Computed values

r2SCAN+rVV10 run on Gd substituting for Hf paired with an O vacancy at the 180° domain wall on (010) in polar orthorhombic (Pca2₁) HfO2, tetragonal mode preserved across the wall, polar layers in registry, q = +1, defect pair at (0, 0, 0) and (0.25, -0.25, 0.25) in the nonpolar parent cell, 3-fold coordinated O site, one pair per 53 Å² of wall (remark: the defect changes its form as the wall passes) finished: shortest bond of Gd (in its preferred domain) = 2.14 Å, Bader charge of Gd (in its preferred domain) = 2.17 e